harmonic transition-state theory on r2SCAN+rVV10//rev-vdW-DF2 predicts that the surface reaction Ru(cyclo[C(CH2CH2)CHCHCHCHCH])(chd)(ads) → Ru(chd)(ads) + cyclo[C(CH2CH2)CHCHCHCHCH](ads) on Ru(10-15) (chd: 1,3-cyclohexadiene) (remark: the same calculation in rev-vdW-DF2 missed its lab check on barriers; a bond is so stretched that an adsorbate may be little more than its pieces; no saddle, and the path may rise further) has a log10 k_fwd (s⁻¹) at 200 °C of 12.1, a log10 k_fwd (s⁻¹) at 300 °C of 12.1 and a log10 k_fwd (s⁻¹) at 400 °C of 12.1.

harmonic transition-state theory on rev-vdW-DF2 predicts that SiClCH3(a) → SiCH3(a) + Cl(a) on the Cu(111) facet (remark: this method missed its lab check on barriers) has a log10 k_fwd (s⁻¹) at 200 °C of 9.4, a log10 k_fwd (s⁻¹) at 300 °C of 10.0, a log10 k_fwd (s⁻¹) at 400 °C of 10.3 and a log10 kb (s⁻¹ per site, unit coverages) at 300 °C of 9.6.